Calculated properties

We ran PET-OMat-S (machine-learned potential) on silver replacing copper (next to 8 Cu and 4 Rh) in RhNiCu6 (#123) (1 of 24 replaced) and found that its substitution energy is 0.62 eV.
When NbRu3Ni2Al4(010) (#38) (film thickness 8.4 Å) is calculated with SevenNet-0 (machine-learned potential), the surface energy is 1.67 J/m2.
When a neutral Cl interstitial in RbLiPbCl6 (P312) (27-atom cell) is calculated with PBEsol, the net spin moment of the cell is 1 μB and the largest spin moment on one atom is 0.205 μB.
When the (101) surface of Ta5Ga3 (I4/mcm) (11.3 Å film) is calculated with GAM (remark: doubtful: it includes the strain energy of another functional's geometry), the surface energy is 2.78 J/m2.
We ran LDA on Tl substituting for In (site 1 of 2) in In3GaAl2Sb6 (P2) (1 in 6) (remark: doubtful: it includes the strain energy of another functional's geometry) and found that its substitution energy is 0.55 eV.
We ran r2SCAN+rVV10 on nickel replacing iron in TiFePt2 (#123) (1 of 8 replaced) (remark: doubtful) and found that its density of states within about 0.4 eV of the Fermi level is 0.447 states/eV per atom, its spin polarisation near the Fermi level is -64.93 %, its net spin moment of the cell is 13.05 μB and its largest spin moment on one atom is 2.835 μB.
When Fe8Si(110) (#139) (film thickness 10.3 Å) is calculated with r2SCAN (remark: doubtful: it includes the strain energy of another functional's geometry), the surface energy is 0.44 J/m2.
When BaHSeBr (Cmc21) is calculated with r2SCAN, the volume is 30.8 Å³/atom.